DFT results

## Hacac adsorbed on Co/Si-terminated CoSi(100), Hacac: acetylacetone (enol)
optB88-vdW//rev-vdW-DF2 results
remark: the same calculation in rev-vdW-DF2 missed its lab check
binding energy to the surface (negative if bound): -1.66 eV
ΔEf (vs. CH4(g), H2O(g), H2(g)): 3.57 eV

## non-crystalline SiO2 with 4.1 surface OH groups per square nanometer, reaction O-H* + MoCl5 → O-MoCl4* + HCl at a full inhibitor layer of phenylphosphonic acid (bound by PhPO3H2 + OH* → PC6H6O3* + H2O; 3.4 per nm²), 1.45 nm² cell, gas at 10 Pa
transition-state theory on HSE06-D3(BJ)//r²SCAN+rVV10 results
remark: not checked against measurements; from a constrained structure, not a true saddle; one patch of a glass that a learned potential made; the final products' energy is unknown; the slab has a lower form; with estimated vibrations
common logarithm of the net per-site reaction rate in s⁻¹ at 250 °C, competition from other reactions ignored: -37.0
common logarithm of the net per-site reaction rate in s⁻¹ at 400 °C, competition from other reactions ignored: -28.9
common logarithm of the net per-site reaction rate in s⁻¹ at 550 °C, competition from other reactions ignored: -23.7

## monoclinic ZrO2, In_Zr center, charge -1, atom: O with 3 Zr at 2.12 to 2.22 Å and 1 In at 2.40 Å, 2.4 Å from the defect
r²SCAN ΔSCF results
remark: such values missed their lab check
oxygen 1s core-electron binding energy minus its value at the same site in the defect-free lattice: -0.49 eV
O 1s BE shift referenced to the mean over O sites in the pristine host: -0.27 eV
initial-state O 1s binding-energy shift with respect to the corresponding site in the pristine crystal: -0.46 eV
final-state relaxation contribution to the O 1s BE shift from the perfect-lattice value at the same site: -0.03 eV

## InGaZnO4 with an amorphous structure, Ga atom (bonded to 5 O; 3.88 Å from the defect) at interstitial H (charge -1; as H on metal; nearest metals Ga at 1.6 Å, Zn at 1.8 Å, Ga at 2.9 Å, In at 3.0 Å and Ga at 3.2 Å)
HSE06 on r²SCAN geometries results
remark: such values missed their lab check; a learned potential made the glass; usually not the lowest form at this charge; the sign means little, as η is near 1
⁷¹Ga C_Q: 10.3 MHz

## In2O3 with an amorphous structure, O atom (bonded to 4 In; 3.28 Å from the defect) at interstitial H (charge -1; as a hydroxyl; nearest metals In at 2.5 Å, In at 2.5 Å, In at 2.6 Å, In at 2.8 Å and In at 2.8 Å)
HSE06 on r²SCAN geometries results
remark: such values missed their lab check; a learned potential made the glass; it may ionize in a larger cell; metals trap two of the electrons, and in HSE06 such forms are almost never as stable as charge +1; includes a lasting rearrangement of the glass
electric quadrupole coupling constant C_Q of the O-17 nucleus: -2.25 MHz

## clean (001) surface of germanium with 2×1 periodicity, reaction AsH2C(CH3)3(g) → AsHC(CH3)3* + H* (dissociative adsorption) at the two atoms of one dimer (bare Ge and bare Ge), 2.56 nm² cell
rev-vdW-DF2//r²SCAN+rVV10 results
remark: not checked against measurements
adsorption energy prior to reaction, negative for binding: -1.03 eV
energy of the product relative to the separated reactants: -1.51 eV

## dissociative ionization of gaseous RuF2(CO)4 into RuF(CO)4 + F⁺ + 2 e⁻ by electron impact
r²SCAN-D4//ωB97X-D3(BJ) results
remark: not checked against measurements
Eth (thermochemical, 0 K): 21.47 eV

## amorphous oxide with a metal composition of In:Ga:Zn = 3:1:2, 13 O atoms (those within 4 Å of the defect) at an O vacancy (charge +2; the missing O was bonded to 2 In, 1 Ga and 1 Zn; nearest metals In at 2.1 Å, In at 2.3 Å, Ga at 2.4 Å, Zn at 2.9 Å and Ga at 3.3 Å)
DFT-r2SCAN results
remark: not checked against measurements; a learned potential made the glass; includes a lasting rearrangement of the glass; without the cell's charged background, about 0.2 eV higher per unit of positive charge
average defect-induced change in the initial-state O 1s binding energy of the same atoms: 0.06 eV

## clean (110) surface of RuAl, surface Al atom (bonded to 6 Ru and 4 Al, and to Zr of the adsorbate; level with the adsorbate-free surface's top heavy atom) beside intact adsorbed Zr(NMe2)4, coverage 1.00 per nm²
r²SCAN ΔSCF on r²SCAN+rVV10 geometries results
remark: its lab check passed, but had no case like this
ΔBE(Al 2p3/2) vs. the substrate peak: 0.19 eV
initial-state component of the Al 2p3/2 binding energy shift with respect to the substrate line: 0.37 eV
final-state contribution to the Al 2p3/2 core-level shift relative to the substrate peak: -0.18 eV

## clean Si(111)-2×2 with adatoms, band of the Si-P stretch of PH2 bonded to Si (mixed with the motion of the slab's own bonds; one mode per cell) at the reacting site after the step PH3(g) → PH2* + H* (at an adatom and the nearest rest atom (bare Si and bare Si)), 1.5 nm² cell
DFT-PBEsol results
remark: not checked against measurements; the product may have lower forms; rough, from few k-points
in-plane IR intensity per cell (x + y): 0.0 km/mol

## cubic Y2O3 (Ia-3), V_O–V_O pair, in its lowest form at each charge
DFT-r2SCAN results
remark: not checked against measurements
V_rel (q = -1, EF = VBM): 4.2 Å^3
relaxation volume in charge state -1 with the Fermi level at the conduction band minimum: -0.1 Å^3

## an intermediate of the gas-phase ligand exchange AlF3 + Al(CH3)2Cl → AlClF2 + Al(CH3)2F, singlet, with both the old and the new bonds
PW6B95-D3(BJ)//ωB97X-D3(BJ) results
remark: not checked against measurements
ΔH_298 with respect to the isolated reactants: -178.3 kJ mol⁻¹

## sp²-bonded a-BN, one Kr atom, at one cell's lowest site, centred 3.19 Å from the nearest atom of the undisturbed glass, closest contact Kr to B 3.19 Å
r²SCAN on r²SCAN+rVV10 geometries results
remark: not checked against measurements; the glass is a bond-switching model
incorporation energy relative to the isolated gas species (negative if bound): -0.10 eV

## the gas-phase ligand exchange BCl3 + AlH3 → BHCl2 + AlH2Cl
PW6B95-D3(BJ)//ωB97X-D3(BJ) results
remark: not checked against measurements
enthalpy of the singlet transition state for step 2 of 2 relative to the separated reactants at 298 K: -101.9 kJ mol⁻¹

## SiMe3(NMe2) adsorbed on chlorinated monoclinic HfO2(-111), with 2.3 terminal Cl and 6.9 bridging Cl per nm², coverage 0.76 per nm², intact
RPA+rSE@PBEsol//r²SCAN+rVV10 results
remark: not checked against measurements
ΔE_ads (negative means binding): -0.52 eV

## TiCl4 adsorbed on bare Ta(110), coverage 0.81 per nm², intact
vdW-DF2 results
shortest Ti-Ta bond length between adsorbate and surface: 2.73 Å

## decomposition of adsorbed SiH3N(CH3)2 to adsorbed SiH2N(CH3)2 and adsorbed H on silicon-terminated TiSi(210) (indexed with b < c < a)
rev-vdW-DF2 results
remark: this method missed its lab check
intrinsic activation energy of the surface step, from the adsorbed reactant: 0.08 eV
transition-state energy relative to the gas-phase reactant: -1.57 eV

## tungsten silicide WSi2 (I4/mmm), C11b structure, under a constant hydrostatic pressure of 8 GPa, in tension along [001], other stresses relaxed, stress and strain counted from the hydrostatic state
RPBE results
Cauchy stress at 1% tensile strain: 5.23 GPa
Cauchy stress at 2.5% tensile strain: 12.2 GPa
Cauchy stress at 5% tensile strain: 21.6 GPa
Cauchy stress at 7.5% tensile strain: 28.9 GPa

## a shorted capacitor of polar (Pca21) HfO2 (001) between Si-ended CoSi2(001) electrodes, 8 cation planes thick, fluorite-type CoSi2 strained to fit the film, abrupt single-domain model, polarization counted from cubic fluorite
PBEsol with a finer k-mesh on r²SCAN+rVV10 geometries results
remark: the same calculation in r2SCAN+rVV10 missed its lab check; the electrode is strained by up to 5.6%; includes any change in the interface's bonding
n-type SBH difference between polarization states (away from minus toward the electrode): 0.07 eV

## Sc-doped tetragonal (P42/nmc) Hf0.5Zr0.5O2 with Sc on 12.5% of cation sites and compensating vacancies on 3.12% of O sites, clamped to the polar phase's (111) plane at +2% biaxial strain, in its own lowest orientation, one quasi-random Hf14Zr14Sc4O62 cell
r²SCAN+rVV10 results
remark: the tetragonal cell is distorted, and is tetragonal only on average
effective coordination number of oxygen: 3.4
average length of bonds to O: 2.142 Å

## hafnium zirconium oxide HfZrO4 (Pc), V_O–C_O pair, polar orthorhombic phase, Hf and Zr in alternate (001) planes, charge 0, on the O site with 2 Zr at 2.03 to 2.16 Å and 1 Hf at 2.13 Å and the O site with 2 Zr at 2.04 to 2.16 Å and 1 Hf at 2.13 Å
DFT-r2SCAN results
net atomic charge from Bader analysis for one Hf atom 3.0 Å from the center of the defect: 2.53 e
net atomic charge from Bader analysis for one O atom 3.0 Å from the center of the defect: -1.36 e
net atomic charge from Bader analysis for one O atom 3.1 Å from the center of the defect: -1.33 e
net atomic charge from Bader analysis for one O atom 3.2 Å from the center of the defect: -1.34 e
net atomic charge from Bader analysis for one O atom 3.3 Å from the center of the defect: -1.34 e
net atomic charge from Bader analysis for one Zr atom 3.3 Å from the center of the defect: 2.62 e

## elementary step CCCCC* + * → CCCC* + C* on Ir(211)
rev-vdW-DF2 results
C–C separation in the transition state of the bond undergoing scission: 2.01 Å
imaginary frequency of the transition state (magnitude, rigid slab): 403 1/cm
net atomic Bader charges summed over the adsorbate in the transition state: -1.04 e
zero-point energy correction to the forward activation energy: -0.05 eV

## Langmuir–Hinshelwood step CH3OH* + Cl* → CH3O* + HCl* on the (111) surface of Rh precovered with 6.0 Cl per nm², 1.01 nm² cell
harmonic transition-state theory on RPBE//rev-vdW-DF2 results
200 °C forward rate constant per site at unit coverages, log10(k/s⁻¹): -1.0
300 °C forward rate constant per site at unit coverages, log10(k/s⁻¹): 1.5
400 °C forward rate constant per site at unit coverages, log10(k/s⁻¹): 3.3
common logarithm of the rate constant of the back reaction in s⁻¹ per site, at 300 °C and unit coverages: 10.5

## an uncharged 180° domain wall in an NbOI2-type monolayer of NbOBr2, started between two pairs of chains, two walls per 4 cells
r²SCAN+rVV10 results
remark: not checked against measurements; the wall may be at a saddle, and functionals differ widely
domain wall formation energy (< 0 when stripe domains are lower in energy): 0.16 meV/Å
wall width (from the steepest gradient between rows): 4.0 Å
polar displacement ratio u_max/u0 (peak between walls over uniform layer): 1

## cyclo[CH(SiH3)CHCHCHCH] adsorbed on Si/Ti-terminated C54-TiSi2(131) (axes a < b < c)
rev-vdW-DF2 results
maximum C–C bond distance in the adsorbate: 1.56 Å

## the reaction CCN* → CN* + C* on Ru/Si-terminated CsCl-type RuSi(110)
r²SCAN+rVV10//rev-vdW-DF2 results
remark: the same calculation in rev-vdW-DF2 missed its lab check
intrinsic activation energy of the surface step, from the adsorbed reactant: 1.38 eV

## ZB GaN containing 4.17% zinc and 4.17% zirconium (cation basis), stress-free, one quasi-random Ga44Zn2Zr2N48 cell
DFT-r2SCAN results
remark: not checked against measurements
total energy difference with respect to the wurtzite phase: 25.7 meV per formula unit

## reaction MoH2(EtCp)2* + O* → MoH2(cyclo[C(CH2CH2)CHCHCHCH])(EtCp)* + OH* on Mo(110)
harmonic transition-state theory on optB88-vdW//rev-vdW-DF2 results
remark: the same calculation in rev-vdW-DF2 missed its lab check on barriers
200 °C forward rate constant per site at unit coverages, log10(k/s⁻¹): -10.5
300 °C forward rate constant per site at unit coverages, log10(k/s⁻¹): -6.5
400 °C forward rate constant per site at unit coverages, log10(k/s⁻¹): -3.6
common logarithm of the rate constant of the back reaction in s⁻¹ per site, at 300 °C and unit coverages: -0.1

## β-Si3N4(0001) with surface densities of 6.0 nm⁻² for NH2 and 6.0 nm⁻² for NH, band of the symmetric N-C stretch of CH3 bonded to N (mixed with the rock of CH3 bonded to N; 2 modes per cell) at the reacting site after the step N-H* + HfCp(NMe2)3 → N-Hf(C5H5)(NMe2)2* + HNMe2, 1.5 nm² cell
DFT-PBEsol results
remark: not checked against measurements; the product may have lower forms; rough, from few k-points
in-plane IR intensity per cell (x + y): 310 km/mol

## gas-phase dissociative electron attachment e⁻ + BCpCl2 → BCl2 + Cp⁻
CCSD(T)//ωB97X-D3(BJ) results
remark: not checked against measurements
Eth (thermochemical, 0 K): 1.88 eV

## a-WO3 with 4.1 OH/nm² (W native oxide model), reaction O-H* + Hf(NMe2)4 → O-Hf(NMe2)3* + HNMe2 (with further changes of bonds; Hf(NMe2)4 = tetrakis(dimethylamido)hafnium), 1.46 nm² cell, gas at 10 Pa
transition-state theory on optB88-vdW//r²SCAN+rVV10 results
remark: r2SCAN+rVV10 missed its lab check on sticking probabilities; an upper limit; from a constrained structure, not a true saddle; includes a surface proton's move; one patch of a glass that a learned potential made; other bonds change too; with estimated vibrations
common logarithm of the net per-site reaction rate in s⁻¹ at 150 °C, competition from other reactions ignored: 3.4
common logarithm of the net per-site reaction rate in s⁻¹ at 250 °C, competition from other reactions ignored: 4.0
common logarithm of the net per-site reaction rate in s⁻¹ at 350 °C, competition from other reactions ignored: 3.6
common logarithm of the net per-site reaction rate in s⁻¹ at 450 °C, competition from other reactions ignored: 2.6

## F interstitial at the coincidence-site-lattice interface between tetragonal WSi2(110) and Ti-terminated TiN(111), one solute atom per 0.71 nm², matched at 4:9 surface cells, rotated by 0.2°, TiN strained by 1.2% and 0.4%
DFT-r2SCAN results
remark: not checked against measurements; an idealized interface, with no sites tried inside the TiN
ΔE_seg for the preferred segregation site, vs an interstitial site in bulk WSi2 (<0 = bound): -4.61 eV